Computed values

Crystal & Space group & System & Theory & Result \\
\hline
Pt7Ag6 & R-3m & (10-11) surface, 4.5 Å film & PBEsol & work function 4.96 eV \\
Li2CdLa3Pd3 & Amm2 & - & PBEsol & formation energy -0.56 eV/atom \\